Crystal & Case & Functional & Remark & ¹¹⁵In nuclear quadrupole coupling constant (C_Q) [MHz] & Quadrupole asymmetry parameter η \\
\hline
amorphous InGaZnO$_4$ & In atom (bonded to 4 O; to 5 O without the defect; 2.80 Å from the defect) at an O vacancy holding one H (charge +1; as H on metal; the missing O was bonded to 2 In, 1 Ga and 1 Zn; nearest metals Ga at 1.7 Å, In at 2.4 Å, Zn at 2.6 Å, In at 2.8 Å and Zn at 3.2 Å) & r2SCAN & such values missed their lab check, which had only other elements; a learned potential made the glass & -114 & 0.81 \\